Compound	Space group	Case	Theory	Result	experiment
HfTiSi2C4	P3m1	1 + 1 superlattice	DFT (PBEsol)	crystal density 5.575 g/cm3; mean nearest-neighbour distance 1.950 Å; a-axis length 3.231 Å; lattice parameter c 10.89 Å; average distance d_avg from Ti to the 4 nearest atoms 2.022 Å; average distance d_avg from Hf to the 4 nearest atoms 2.119 Å	-
monoclinic W4SeTe7	Pm, #6	-	GLLB-SC	theoretical bandgap 1.14 eV	-
hexagonal ZrC	P63mc, #186	-	MACE-MPA-0 (machine-learned potential)	ΔHf -0.36 eV/atom	ZrC (fcc metal sublattice, Fm-3m): formation enthalpy = -197 kJ/mol (298 K)
rhombohedral TaZrCN	R3m, #160	-	PET-OMat-S (machine-learned potential)	mean atomic volume 11.8 Å^3/atom	-